First-principles data

Within AM05, KAgGa2S4 in I-42m is found to have an electron effective mass of 0.20 m_e.
Li$_{2}$GeSeTe in P2$_{1}$/m was studied in DFT-PBEsol (remark: doubtful), where its average electronic part of the relative permittivity equals 9.934 and its directionally averaged long-wavelength refractive index equals 3.152.
Within DFT (LDA), GaS in R-3m (-1% uniaxial strain along [11-20]) is found to have an elastic strain energy of 0.703 meV atom⁻¹ and a uniaxial normal stress (compression negative) of -1.108 GPa.
Within DFT-PBEsol, Cs$_{2}$PbCl$_{2}$At$_{2}$ in I4/mmm (under uniaxial strain of -2% in the [110] direction) is found to have a volume of 43.4 Å^3/atom.
Within r2SCAN+SOC, SrMg$_{2}$PtPb in I4mm is found to have a volume of 25.1 Å^3/atom.
Be3ZnSe4 in P-43m (at 7.5 GPa) was studied in DFT-PBEsol, where its volume equals 16.7 Å^3/atom.
Within DFT-PBEsol, ZrCu$_{2}$ in P2$_{1}$/m (at the lattice parameters of ZrGe$_{2}$) is found to have a DOS within ~0.2 eV of E$_{F}$ of 1.014 states/eV per atom.
Within PET-MAD-S 1.6+D3(BJ) (machine-learned potential), KSnAlF$_{6}$ in P1 (remark: doubtful) is found to have a Voigt–Reuss–Hill shear modulus of 20.15 GPa, a Young's modulus (Voigt–Reuss–Hill average) of 48.79 GPa, a polycrystalline Poisson's ratio ν (Hill average) of 0.211, a polycrystalline longitudinal sound velocity of 3.673 km/s, a v$_{t}$ (polycrystal) of 2.224 km/s and a θ$_{D}$ from elastic constants of 307.1 K.
Within PET-MAD-S 1.6 (machine-learned potential), CuHg$_{2}$AlSe$_{4}$ in I-4 is found to have a bulk modulus B of 56 GPa.
Within DFT-PBEsol, GaAl$_{2}$P$_{3}$ in I-4m2 (remark: without LO-TO splitting) is found to have a highest optical phonon frequency at Γ of 448 cm⁻¹.
CaZn5O6 in P31m was studied in rigid-ion Morse (force field), where its elastic tensor component C$_{44}$ equals 36.80 GPa, its polycrystalline Poisson's ratio ν (Hill average) equals 0.391, its polycrystalline longitudinal sound velocity equals 5.833 km/s, its v$_{t}$ (polycrystal) equals 2.464 km/s and its θ$_{D}$ from elastic constants equals 357.2 K.
MgCdGe2P3As in P1 (+4.5% uniaxial strain along [010], other dimensions held) was studied in DFT-r2SCAN, where its ⟨d$_{NN}$⟩ equals 2.432 Å, its minimum first-shell coordination distance d$_{min}$ of As equals 2.464 Å and its maximum first-shell bond length around arsenic equals 2.689 Å.